Relaxed structures from a DFT study of Ga on As's site near the interface of HfO2 on GaAs(110)

They can include metastable forms and reference structures, such as a clean host or a free molecule. Learned potentials proposed many of the starting structures, and made any amorphous part.

A periodic cell (As47Ga49H4Hf39O78, charge -1, net moment 1 μB), relaxed in r2SCAN:
217
Lattice="11.3358 0 0 0 12.0234 0 -0.0142 0.5917 27.5038" pbc="T T T"
As 7.029 0.111 0.002
Ga 8.163 2.288 0.071
As 6.848 4.388 0.243
As 1.27 0.107 0.353
Ga 2.829 2.053 0.441
As 1.318 4.037 0.405
Ga 8.696 10.378 0.466
Ga 8.485 6.159 0.595
As 7.33 8.322 0.637
Ga 2.688 10.153 0.582
As 1.329 8.069 0.733
Ga 2.643 6.005 0.779
Ga 5.842 0.192 2.211
As 9.788 2.179 2.18
Ga 11.329 0.231 2.416
As 4.29 2.125 2.419
Ga 11.293 4.083 2.431
Ga 5.654 4.18 2.396
As 4.311 10.243 2.394
As 9.927 6.137 2.541
As 4.308 6.205 2.504
Ga 5.693 8.237 2.493
As 9.944 10.245 2.553
Ga 11.243 8.194 2.682
Ga 8.498 2.158 4.298
As 1.403 0.214 4.438
As 7.059 0.171 4.369
Ga 2.892 2.163 4.434
As 7.058 4.147 4.415
As 1.43 4.151 4.398
Ga 2.837 10.239 4.406
Ga 2.823 6.184 4.472
Ga 8.454 6.152 4.493
As 7.081 8.192 4.493
Ga 8.474 10.218 4.501
As 1.434 8.207 4.555
As 9.89 2.177 6.342
Ga 5.65 0.173 6.386
Ga 5.645 4.164 6.435
Ga 11.329 4.169 6.393
As 4.21 10.209 6.438
Ga 11.323 0.188 6.461
As 4.232 2.166 6.469
As 4.235 6.175 6.471
As 9.9 6.176 6.463
Ga 5.624 8.201 6.458
Ga 11.312 8.192 6.527
As 9.906 10.201 6.493
Ga 8.461 2.174 8.353
As 1.401 4.174 8.39
As 7.038 4.172 8.45
Ga 8.449 6.183 8.448
As 7.05 12.185 8.398
As 1.359 0.184 8.501
Ga 2.812 2.163 8.477
Ga 2.813 6.179 8.477
As 1.4 8.18 8.509
As 7.037 8.2 8.451
Ga 2.784 10.214 8.459
Ga 8.477 10.189 8.494
As 9.887 2.19 10.346
Ga 11.31 4.193 10.364
As 9.857 6.171 10.44
Ga 5.589 8.233 10.431
Ga 5.606 12.196 10.39
As 4.162 2.155 10.509
Ga 5.582 4.153 10.453
As 4.214 6.194 10.488
Ga 11.306 8.143 10.505
As 4.141 10.212 10.487
As 9.919 10.159 10.5
Ga 11.288 12.197 10.55
Ga 8.396 2.259 12.271
As 1.406 4.162 12.325
As 7.177 12.158 12.295
Ga 8.335 6.214 12.366
As 6.969 8.22 12.422
As 6.951 4.209 12.49
Ga 2.836 6.147 12.542
As 1.358 8.124 12.536
Ga 8.519 10.11 12.512
Ga 2.67 10.204 12.518
As 1.309 12.239 12.619
Ga 2.856 2.164 12.67
Ga 5.587 11.966 14.065
As 9.948 2.294 14.194
Ga 11.217 4.463 14.162
Ga 5.339 4.13 14.434
As 9.584 6.218 14.444
Ga 11.154 8.122 14.448
Ga 5.579 8.2 14.451
As 4.049 10.108 14.469
Ga 4.296 1.974 14.623
Ga 11.117 12.197 14.626
As 4.113 6.244 14.655
As 9.774 10.166 14.707
H 8.864 2.371 15.242
O 0.988 4.934 15.529
H 6.602 8.269 15.62
O 6.431 11.347 15.681
O 0.502 7.934 16.318
O 0.121 0.657 16.504
O 6.557 4.557 16.517
Hf 4.428 11.799 16.69
Hf 8.233 5.768 16.834
Hf 1.736 6.152 16.764
O 8.985 3.838 17.194
O 8.752 7.945 17.18
O 5.934 1.191 17.345
Hf 10.372 9.091 17.305
Hf 7.39 11.671 17.339
O 3.089 4.635 17.386
O 3.097 1.059 17.498
O 8.549 1.346 17.467
O 2.801 10.613 17.495
Hf 10.397 2.288 17.649
Hf 7.015 2.85 17.649
Hf 4.908 5.574 17.735
O 6.557 6.757 17.678
O 3.512 7.239 17.751
O 9.076 10.661 17.93
O 5.46 10.575 18.072
Hf 1.282 12.067 18.078
O 1.058 2.375 18.215
O 0.575 5.605 18.219
Hf 3.134 2.889 18.395
O 5.146 3.568 18.371
Hf 3.664 9.118 18.538
O 0.277 10.241 18.597
O 8.77 5.974 18.746
Hf 7.674 7.822 19.015
O 10.709 0.804 19.082
O 10.475 7.924 19.081
O 7.231 11.921 19.414
O 5.513 8.384 19.471
O 7.31 3.139 19.638
O 10.431 3.45 19.617
Hf 10.61 5.893 19.625
O 5.086 5.487 19.834
Hf 9.197 11.612 19.838
O 2.178 8.794 19.869
O 1.889 0.651 19.999
O 2.235 3.776 19.989
O 4.295 2.041 20.101
O 7.883 9.558 20.089
O 3.877 10.476 20.23
Hf 6.027 10.453 20.186
Hf 0.215 9.009 20.375
Hf 0.709 2.371 20.473
Hf 5.516 3.529 20.674
O 7.383 6.956 20.807
O 9.003 1.305 21.017
Hf 8.83 3.415 20.989
O 0.697 6.505 21.006
O 10.344 10.526 21.09
Hf 3.496 0.503 21.224
O 9.505 5.298 21.243
Hf 5.356 7 21.168
Hf 2.285 5.215 21.498
O 3.388 7.078 21.503
O 5.479 11.921 21.511
O 10.036 7.999 21.744
Hf 3.119 9.183 21.812
O 5.284 9.005 21.898
O 4.124 4.278 22.037
O 7.249 4.413 22.035
O 0.114 1.314 22.13
O 0.91 3.72 22.071
O 1.153 8.925 22.271
O 2.846 1.849 22.537
O 5.98 2.329 22.52
O 8.034 11.293 22.463
Hf 8.249 6.345 22.555
O 3.073 11.068 22.672
Hf 9.309 9.657 22.761
O 9.343 3.025 22.911
Hf 9.586 0.873 22.983
O 5.953 6.616 23.095
Hf 0.213 7.255 23.095
O 1.759 5.879 23.326
O 7.78 8.423 23.313
Hf 6.354 12.329 23.263
O 10.019 6.055 23.64
Hf 0.946 2.429 23.739
Hf 4.232 3.075 23.757
O 10.259 11.149 23.832
Hf 7.566 3.271 23.947
Hf 5.85 8.734 23.888
O 3.579 8.817 23.956
O 7.874 1.269 24.159
O 10.295 8.607 24.219
O 5.647 10.693 24.252
O 4.668 1.04 24.378
O 7.812 5.385 24.452
O 4.005 5.142 24.576
Hf 3.519 11.475 24.594
O 10.743 1.462 24.684
O 1.797 12.487 24.735
O 2.49 3.251 24.758
O 5.865 3.592 24.905
O 0.214 4.226 24.891
Hf 5.798 5.748 25.094
Hf 2.076 5.268 25.236
O 0.947 7.276 25.169
Hf 9.84 5.087 25.385
O 1.019 9.866 25.389
Hf 0.06 11.701 25.444
O 5.698 7.669 25.526
Hf 2.618 8.556 25.68
O 8.786 3.427 25.79
Hf 10.78 8.592 26.113
O 3.487 10.342 26.327
O 3.169 6.748 26.416
O 9.764 6.788 26.572
O 10.042 10.437 26.623
H 3.856 2.614 26.786
H 6.405 8.885 26.953

A periodic cell (As47Ga49H4Hf39O78), relaxed in r2SCAN:
217
Lattice="11.3358 0 0 0 12.0234 0 -0.0142 0.5917 27.5038" pbc="T T T"
As 7.023 0.114 0.003
Ga 8.166 2.285 0.084
As 6.848 4.383 0.252
As 1.261 0.11 0.352
Ga 2.814 2.059 0.442
As 1.296 4.042 0.402
Ga 8.69 10.38 0.465
Ga 8.476 6.164 0.595
As 7.319 8.327 0.642
Ga 2.681 10.157 0.584
As 1.323 8.071 0.734
Ga 2.633 6.003 0.781
Ga 5.829 0.196 2.211
As 9.778 2.182 2.19
Ga 11.318 0.233 2.417
As 4.275 2.13 2.421
Ga 11.277 4.091 2.435
Ga 5.64 4.182 2.402
As 4.299 10.248 2.399
As 9.913 6.143 2.546
As 4.296 6.207 2.507
Ga 5.68 8.241 2.496
As 9.932 10.249 2.555
Ga 11.231 8.197 2.683
Ga 8.479 2.164 4.303
As 1.388 0.22 4.442
As 7.042 0.177 4.374
Ga 2.875 2.169 4.434
As 1.415 4.158 4.402
As 7.042 4.153 4.425
Ga 2.822 10.245 4.409
Ga 2.809 6.19 4.474
Ga 8.436 6.16 4.495
As 7.064 8.199 4.5
Ga 8.457 10.224 4.501
As 1.42 8.212 4.559
As 9.873 2.185 6.348
Ga 5.63 0.18 6.389
Ga 5.625 4.174 6.444
Ga 11.309 4.179 6.39
As 4.191 10.216 6.447
Ga 11.304 0.196 6.461
As 4.215 2.174 6.474
As 4.215 6.185 6.48
As 9.882 6.184 6.467
Ga 5.606 8.21 6.463
Ga 11.293 8.201 6.527
As 9.889 10.209 6.497
Ga 8.442 2.184 8.354
As 1.375 4.188 8.393
Ga 8.431 6.194 8.448
As 7.034 12.194 8.404
As 1.337 0.193 8.509
Ga 2.78 2.177 8.466
As 7.022 4.182 8.463
Ga 2.788 6.192 8.481
As 1.372 8.193 8.519
As 7.021 8.211 8.458
Ga 2.76 10.223 8.461
Ga 8.461 10.198 8.496
As 9.86 2.199 10.357
Ga 11.281 4.205 10.363
As 9.834 6.186 10.447
Ga 5.576 8.243 10.436
Ga 5.579 12.199 10.38
As 4.152 2.168 10.493
Ga 5.566 4.174 10.464
As 4.198 6.208 10.492
Ga 11.282 8.16 10.518
As 4.123 10.219 10.491
As 9.886 10.18 10.521
Ga 11.267 12.211 10.554
Ga 8.379 2.281 12.285
As 1.385 4.186 12.322
As 7.122 12.188 12.314
Ga 8.32 6.237 12.374
As 6.941 8.235 12.44
As 6.933 4.227 12.514
Ga 2.839 6.153 12.547
As 1.352 8.129 12.541
Ga 8.489 10.125 12.536
Ga 2.656 10.211 12.513
Ga 2.805 2.182 12.607
As 1.293 12.244 12.63
Ga 5.577 11.878 14.113
As 9.928 2.299 14.197
Ga 11.197 4.462 14.161
Ga 4.493 2.074 14.37
As 9.582 6.233 14.443
Ga 11.154 8.132 14.45
Ga 5.568 8.204 14.48
As 3.996 10.086 14.506
Ga 5.476 4.261 14.589
Ga 11.092 12.202 14.626
As 4.091 6.266 14.682
As 9.761 10.169 14.715
H 8.857 2.381 15.256
O 0.977 4.909 15.528
H 6.584 8.284 15.653
O 6.434 11.286 15.709
O 0.502 7.923 16.315
O 6.579 4.518 16.395
O 0.112 0.667 16.491
Hf 4.466 11.751 16.72
Hf 8.25 5.766 16.825
Hf 1.714 6.129 16.766
O 8.983 3.842 17.199
O 8.743 7.951 17.195
O 3.115 1.131 17.265
O 5.949 1.187 17.313
Hf 10.379 9.084 17.316
Hf 7.427 11.67 17.348
O 3.084 4.606 17.37
O 8.564 1.351 17.476
O 2.836 10.648 17.547
Hf 7.023 2.85 17.636
Hf 10.41 2.303 17.661
O 6.56 6.69 17.659
Hf 4.867 5.595 17.773
O 3.487 7.216 17.791
O 9.106 10.671 17.929
Hf 1.289 12.076 18.043
O 5.469 10.568 18.095
O 1.078 2.369 18.194
O 0.561 5.567 18.213
O 5.163 3.577 18.324
Hf 3.153 2.864 18.383
Hf 3.67 9.108 18.571
O 0.298 10.252 18.582
O 8.783 5.978 18.741
Hf 7.653 7.797 19.018
O 10.74 0.802 19.08
O 10.519 7.919 19.069
O 7.249 11.906 19.407
O 5.519 8.357 19.46
O 7.317 3.145 19.627
O 10.446 3.436 19.612
Hf 10.618 5.898 19.633
O 5.076 5.472 19.844
Hf 9.224 11.616 19.84
O 1.963 0.676 19.927
O 2.185 8.794 19.881
O 2.26 3.762 19.981
O 4.335 2.022 20.065
O 7.897 9.533 20.066
O 3.902 10.45 20.243
Hf 6.051 10.434 20.201
Hf 0.227 9.01 20.384
Hf 0.734 2.365 20.464
Hf 5.534 3.508 20.691
O 7.384 6.936 20.811
O 9.014 1.3 21.005
Hf 8.841 3.409 20.987
O 0.715 6.494 21.005
O 10.358 10.527 21.089
Hf 3.522 0.498 21.22
O 9.515 5.291 21.24
Hf 5.361 6.975 21.197
Hf 2.296 5.203 21.498
O 3.393 7.073 21.508
O 5.496 11.912 21.506
O 10.056 7.996 21.733
Hf 3.131 9.174 21.833
O 5.304 8.983 21.899
O 4.141 4.276 22.04
O 7.264 4.4 22.042
O 0.137 1.297 22.109
O 0.916 3.714 22.059
O 1.163 8.919 22.277
O 8.041 11.279 22.442
O 2.861 1.848 22.511
O 5.983 2.316 22.503
Hf 8.257 6.332 22.564
O 3.084 11.068 22.666
Hf 9.32 9.645 22.761
O 9.361 3.011 22.902
Hf 9.603 0.86 22.972
O 5.965 6.599 23.109
Hf 0.226 7.245 23.099
O 1.775 5.869 23.326
O 7.791 8.409 23.31
Hf 6.366 12.321 23.264
O 10.029 6.045 23.64
Hf 0.954 2.424 23.731
Hf 4.247 3.069 23.76
O 10.262 11.14 23.83
Hf 5.864 8.723 23.899
Hf 7.598 3.263 23.964
O 3.591 8.819 23.963
O 7.891 1.256 24.149
O 10.304 8.597 24.215
O 5.661 10.685 24.25
O 4.676 1.032 24.368
O 7.828 5.379 24.461
O 4.02 5.126 24.593
Hf 3.525 11.468 24.595
O 10.752 1.455 24.668
O 2.499 3.241 24.744
O 1.806 12.482 24.728
O 5.884 3.575 24.898
O 0.225 4.217 24.884
Hf 5.812 5.732 25.116
Hf 2.086 5.259 25.239
O 0.953 7.268 25.167
Hf 9.858 5.085 25.396
O 1.021 9.862 25.386
Hf 0.066 11.695 25.444
O 5.712 7.657 25.532
Hf 2.618 8.552 25.689
O 8.802 3.422 25.793
Hf 10.78 8.592 26.115
O 3.488 10.341 26.33
O 3.171 6.744 26.42
O 9.763 6.792 26.575
O 10.041 10.435 26.62
H 3.845 2.628 26.788
H 6.391 8.898 26.961

A periodic cell (As47Ga49H4Hf39O78, charge -2), relaxed in r2SCAN:
217
Lattice="11.3358 0 0 0 12.0234 0 -0.0142 0.5917 27.5038" pbc="T T T"
As 7.033 0.107 0.001
Ga 8.164 2.288 0.058
As 6.848 4.388 0.236
As 1.275 0.102 0.351
Ga 2.834 2.049 0.441
As 1.325 4.032 0.398
Ga 8.7 10.373 0.462
Ga 8.493 6.15 0.589
As 7.335 8.315 0.633
Ga 2.692 10.147 0.574
As 1.332 8.064 0.73
Ga 2.648 6.001 0.77
Ga 5.849 0.19 2.211
As 9.792 2.177 2.174
Ga -0.001 0.229 2.414
As 4.296 2.123 2.421
Ga 11.302 4.079 2.425
Ga 5.661 4.179 2.391
As 4.316 10.24 2.387
As 9.934 6.133 2.537
As 4.312 6.203 2.499
Ga 5.699 8.234 2.49
As 9.948 10.243 2.55
Ga 11.25 8.191 2.679
Ga 8.506 2.158 4.295
As 1.408 0.213 4.436
As 7.065 0.171 4.369
Ga 2.899 2.163 4.44
As 7.063 4.146 4.411
As 1.435 4.151 4.396
Ga 2.844 10.239 4.402
Ga 2.829 6.185 4.471
Ga 8.462 6.15 4.491
As 7.088 8.191 4.49
Ga 8.482 10.218 4.503
As 1.438 8.207 4.553
As 9.896 2.178 6.34
Ga 5.657 0.176 6.392
Ga 0.002 4.17 6.396
Ga 5.65 4.165 6.434
As 4.216 10.211 6.433
Ga 11.331 0.19 6.464
As 4.235 2.167 6.477
As 4.239 6.179 6.469
As 9.906 6.177 6.462
Ga 5.632 8.204 6.459
Ga 11.318 8.195 6.531
As 9.91 10.203 6.496
Ga 8.467 2.177 8.356
As 1.41 4.178 8.39
As 7.042 4.175 8.443
Ga 8.452 6.187 8.449
As 7.052 12.19 8.404
As 1.366 0.186 8.502
Ga 2.821 2.166 8.5
Ga 2.819 6.184 8.483
As 1.401 8.185 8.513
As 7.041 8.204 8.451
Ga 2.793 10.217 8.46
Ga 8.481 10.196 8.502
As 9.9 2.199 10.34
Ga 11.32 4.203 10.369
As 9.857 6.175 10.439
Ga 5.589 8.24 10.437
Ga 5.613 12.206 10.41
As 4.16 2.159 10.538
Ga 5.588 4.151 10.453
As 4.218 6.197 10.491
Ga 11.296 8.155 10.511
As 4.143 10.22 10.486
As 9.913 10.174 10.511
Ga 11.298 12.206 10.558
Ga 8.402 2.251 12.26
As 1.42 4.157 12.323
As 7.155 12.177 12.329
Ga 8.324 6.211 12.368
As 6.971 8.225 12.424
As 6.951 4.2 12.485
As 1.354 8.135 12.531
Ga 8.495 10.135 12.524
Ga 2.668 10.214 12.527
Ga 2.829 6.156 12.551
As 1.326 12.259 12.619
Ga 2.908 2.176 12.763
Ga 5.511 12.224 14.085
As 9.961 2.289 14.195
Ga 11.227 4.462 14.154
Ga 5.251 4.04 14.363
As 9.585 6.213 14.438
Ga 11.146 8.125 14.442
Ga 5.559 8.245 14.445
As 4.09 10.188 14.422
As 4.131 6.249 14.637
Ga 11.146 12.193 14.633
As 9.776 10.174 14.703
Ga 4.018 2.053 14.95
H 8.863 2.368 15.227
O 0.994 4.949 15.519
H 6.582 8.303 15.618
O 6.399 11.412 15.664
O 0.497 7.945 16.31
O 0.149 0.625 16.516
O 6.57 4.563 16.563
Hf 1.754 6.165 16.748
Hf 4.399 11.823 16.679
Hf 8.239 5.758 16.835
O 9.005 3.825 17.191
O 8.763 7.926 17.163
Hf 10.366 9.086 17.294
Hf 7.365 11.667 17.319
O 5.937 1.196 17.373
O 8.552 1.333 17.446
O 3.091 4.681 17.396
O 2.76 10.551 17.435
Hf 10.402 2.256 17.63
Hf 7.023 2.843 17.65
Hf 4.92 5.573 17.718
O 6.565 6.777 17.679
O 3.53 7.259 17.727
O 3.157 0.901 17.826
O 9.056 10.642 17.922
O 5.452 10.566 18.062
Hf 1.283 12.027 18.122
O 1.08 2.335 18.212
O 0.575 5.626 18.201
Hf 3.147 2.871 18.328
O 5.146 3.569 18.386
Hf 3.661 9.127 18.51
O 0.256 10.221 18.614
O 8.767 5.961 18.748
Hf 7.692 7.826 19.008
O 10.689 0.793 19.072
O 10.445 7.918 19.086
O 7.227 11.919 19.41
O 5.523 8.387 19.473
O 7.311 3.13 19.64
O 10.443 3.439 19.61
Hf 10.612 5.881 19.609
O 5.087 5.494 19.828
Hf 9.186 11.594 19.826
O 2.174 8.796 19.862
O 2.255 3.772 19.954
O 1.805 0.589 20.089
O 4.279 2.046 20.122
O 7.883 9.563 20.101
O 3.868 10.483 20.218
Hf 6.02 10.454 20.17
Hf 0.208 8.994 20.372
Hf 0.726 2.37 20.463
Hf 5.503 3.534 20.649
O 7.392 6.957 20.799
O 8.994 1.292 21.021
Hf 8.836 3.402 20.98
O 0.696 6.506 20.994
Hf 5.363 7.012 21.147
O 10.336 10.515 21.089
Hf 3.484 0.497 21.205
O 9.513 5.287 21.238
Hf 2.296 5.21 21.469
O 3.392 7.078 21.491
O 5.478 11.916 21.51
O 10.029 7.987 21.749
Hf 3.115 9.182 21.793
O 5.276 9.012 21.894
O 4.122 4.273 22.032
O 7.253 4.412 22.026
O 0.096 1.339 22.137
O 0.938 3.72 22.059
O 1.151 8.921 22.27
O 2.847 1.837 22.547
O 5.986 2.329 22.528
Hf 8.256 6.34 22.539
O 8.033 11.289 22.482
O 3.08 11.06 22.671
Hf 9.309 9.655 22.757
O 9.339 3.027 22.911
Hf 9.582 0.873 22.984
O 5.954 6.619 23.084
Hf 0.217 7.247 23.083
O 1.764 5.876 23.307
O 7.779 8.422 23.312
Hf 6.353 12.327 23.256
O 10.022 6.05 23.635
Hf 0.95 2.424 23.735
Hf 4.231 3.071 23.747
O 10.267 11.147 23.828
Hf 7.551 3.27 23.924
Hf 5.849 8.735 23.876
O 3.577 8.807 23.949
O 7.87 1.272 24.159
O 10.295 8.603 24.216
O 5.643 10.692 24.253
O 4.671 1.04 24.383
O 7.814 5.38 24.441
O 4.004 5.147 24.561
Hf 3.523 11.475 24.585
O 10.745 1.462 24.69
O 1.796 12.483 24.734
O 2.494 3.251 24.76
O 5.861 3.598 24.904
O 0.217 4.223 24.881
Hf 5.799 5.752 25.071
Hf 2.078 5.269 25.217
O 0.95 7.271 25.161
Hf 9.838 5.078 25.373
O 1.02 9.86 25.389
Hf 0.06 11.699 25.438
O 5.697 7.671 25.518
Hf 2.621 8.553 25.668
O 8.786 3.424 25.788
Hf 10.784 8.586 26.104
O 3.488 10.338 26.321
O 3.169 6.746 26.411
O 9.768 6.778 26.567
O 10.043 10.431 26.62
H 3.862 2.603 26.788
H 6.412 8.873 26.946

A periodic cell (As47Ga49H4Hf39O78, charge +2), relaxed in r2SCAN:
217
Lattice="11.3358 0 0 0 12.0234 0 -0.0142 0.5917 27.5038" pbc="T T T"
Ga 8.204 2.253 0.099
As 1.241 0.095 0.309
As 6.898 4.355 0.294
Ga 2.816 2.033 0.424
As 1.308 4.026 0.431
Ga 8.688 10.358 0.467
Ga 8.493 6.155 0.618
As 7.326 8.31 0.649
Ga 2.651 10.139 0.578
As 1.289 8.067 0.727
Ga 2.615 6.01 0.799
Ga 5.829 0.177 2.184
As 9.796 2.167 2.2
Ga 11.333 0.216 2.395
As 4.283 2.114 2.408
Ga 11.283 4.079 2.445
Ga 5.644 4.164 2.402
As 4.296 10.236 2.378
As 4.305 6.2 2.505
Ga 5.684 8.231 2.491
As 9.931 6.136 2.561
As 9.94 10.244 2.552
Ga 11.236 8.191 2.689
As 7.05 0.171 4.348
Ga 8.485 2.152 4.291
As 1.409 0.211 4.423
Ga 2.887 2.159 4.412
As 1.436 4.156 4.403
As 7.051 4.153 4.425
Ga 2.846 10.233 4.394
Ga 2.832 6.183 4.473
Ga 8.444 6.155 4.491
As 7.073 8.198 4.497
Ga 8.467 10.217 4.489
As 1.442 8.21 4.554
As 9.891 2.19 6.336
Ga 5.651 0.179 6.359
Ga 11.321 0.189 6.429
Ga 5.643 4.172 6.432
Ga 11.322 4.182 6.372
As 4.216 10.218 6.435
As 4.234 2.178 6.452
As 4.235 6.194 6.488
As 9.9 6.192 6.462
Ga 5.633 8.206 6.465
Ga 11.318 8.201 6.517
As 9.907 10.21 6.479
Ga 8.469 2.189 8.335
Ga 2.783 2.181 8.414
As 1.4 4.209 8.376
As 7.047 4.194 8.45
Ga 8.459 6.198 8.438
Ga 2.791 10.223 8.442
As 7.068 12.2 8.363
As 1.359 0.197 8.481
Ga 2.813 6.208 8.488
As 1.388 8.212 8.517
As 7.048 8.221 8.468
Ga 8.494 10.199 8.479
As 9.902 2.221 10.337
Ga 11.321 4.219 10.339
Ga 5.614 12.22 10.329
As 4.172 2.187 10.437
Ga 5.581 4.198 10.427
As 9.868 6.21 10.444
Ga 5.61 8.254 10.447
As 4.22 6.236 10.5
Ga 11.325 8.17 10.533
As 4.156 10.244 10.473
As 9.902 10.2 10.513
Ga 11.29 12.218 10.515
As 7.168 12.244 12.247
Ga 8.446 2.334 12.274
As 1.445 4.216 12.301
As 6.955 4.243 12.446
Ga 8.357 6.246 12.368
Ga 2.764 2.137 12.476
As 6.966 8.264 12.465
Ga 8.525 10.143 12.542
Ga 2.675 10.223 12.471
Ga 2.936 6.16 12.609
As 1.401 8.134 12.555
As 1.275 12.237 12.618
Ga 5.628 11.867 14.011
Ga 4.502 2.221 14.196
As 9.97 2.363 14.205
Ga 11.286 4.511 14.155
As 9.646 6.268 14.407
Ga 11.16 8.202 14.431
Ga 5.617 8.235 14.522
As 3.998 10.163 14.479
Ga 5.714 4.299 14.635
Ga 11.071 12.248 14.639
As 4.196 6.25 14.74
As 9.759 10.207 14.694
H 8.925 2.446 15.294
O 1.141 5.028 15.427
O 6.458 11.527 15.65
H 6.556 8.495 15.734
O 7.076 4.214 15.98
O 0.42 8.016 16.302
O 0.097 0.732 16.492
Hf 4.446 11.82 16.71
Hf 8.369 5.668 16.775
Hf 1.59 6.231 16.824
O 3.133 1.24 17.249
O 8.689 7.908 17.233
O 9.096 3.846 17.324
O 5.904 1.202 17.413
Hf 10.287 9.06 17.363
Hf 7.332 11.648 17.41
O 6.545 6.334 17.454
O 8.565 1.338 17.637
Hf 6.969 2.893 17.613
O 2.806 10.761 17.564
Hf 10.429 2.366 17.663
O 2.927 4.888 17.678
O 3.25 7.461 17.673
O 5.127 3.782 17.829
O 9.053 10.675 17.833
O 5.437 10.497 17.902
O 0.255 5.529 18.047
Hf 1.328 12.199 18.027
Hf 4.667 5.93 18.051
O 1.13 2.456 18.179
Hf 3.242 2.997 18.368
Hf 3.733 9.246 18.558
O 0.135 10.421 18.685
O 8.743 5.976 18.778
Hf 7.443 7.59 18.967
O 10.853 0.932 19.119
O 10.677 7.94 19.061
O 5.3 7.78 19.268
O 7.31 11.806 19.484
O 7.195 3.214 19.647
Hf 9.389 11.686 19.645
O 10.463 3.453 19.672
Hf 10.584 5.933 19.66
O 2.011 0.698 19.923
O 2.189 9.033 19.899
O 7.754 9.296 19.901
O 4.386 2.125 20.01
O 2.291 3.749 20.041
O 4.963 5.226 19.982
O 4.209 10.365 20.275
Hf 0.769 2.404 20.443
Hf 0.209 9.14 20.401
Hf 6.303 10.482 20.632
O 7.277 6.828 20.849
Hf 8.814 3.391 20.939
O 8.979 1.246 20.975
Hf 5.563 3.43 20.965
O 0.708 6.39 21.044
O 10.193 10.596 21.113
Hf 3.528 0.562 21.24
O 9.449 5.275 21.239
Hf 5.288 6.776 21.303
O 3.32 7.053 21.47
Hf 2.294 5.156 21.562
O 5.468 12.113 21.598
O 10.077 8.028 21.689
Hf 3.159 9.152 21.796
O 5.33 8.812 21.897
O 0.205 1.264 22.08
O 0.92 3.687 22.11
O 7.251 4.328 22.113
O 4.149 4.281 22.234
O 1.17 8.91 22.263
O 7.56 10.842 22.33
O 2.927 1.862 22.564
Hf 8.212 6.249 22.597
O 3.085 11.061 22.596
O 5.965 2.308 22.705
Hf 9.22 9.562 22.749
Hf 9.702 0.883 22.877
O 9.352 2.98 22.86
Hf 0.227 7.233 23.081
O 5.909 6.488 23.206
O 1.804 5.875 23.387
O 7.775 8.252 23.357
Hf 6.29 12.259 23.404
O 10.022 6.035 23.632
Hf 0.973 2.406 23.751
O 10.049 11.129 23.812
Hf 5.841 8.642 23.934
Hf 4.254 3.036 23.956
Hf 7.623 3.171 24.013
O 3.563 8.8 23.956
O 7.939 1.123 24.05
O 10.279 8.586 24.189
O 5.567 10.596 24.313
O 4.622 0.957 24.489
O 7.842 5.306 24.493
O 10.739 1.437 24.614
Hf 3.442 11.392 24.583
O 1.743 12.439 24.683
O 2.457 3.202 24.833
O 4.032 5.035 24.789
O 0.21 4.201 24.895
O 5.944 3.517 25.018
Hf 5.842 5.669 25.213
O 0.903 7.261 25.179
Hf 2.057 5.239 25.291
O 0.977 9.862 25.344
Hf 9.845 5.068 25.393
Hf -0.014 11.656 25.407
O 5.706 7.608 25.58
Hf 2.572 8.528 25.677
O 8.836 3.353 25.798
Hf 10.743 8.561 26.095
O 3.433 10.306 26.329
O 3.126 6.756 26.438
O 9.745 6.772 26.576
O 10.017 10.417 26.608
H 3.879 2.6 26.797
H 6.403 8.873 26.964
As 7.027 0.693 27.495
